BaSrO2 (Cmmm)
functional: r2SCAN
remark: doubtful: two programs disagree under PBEsol
average volume per atom: 25.0 Å3/atom

Tl₄C₂SeS₅ (C2)
functional: HSE06
remark: doubtful: it includes the strain energy of another functional's geometry
enthalpy of mixing ΔH_mix from the C2/c end members Tl₂CS₃ and Tl₂CSe₃: -2.550 meV atom⁻¹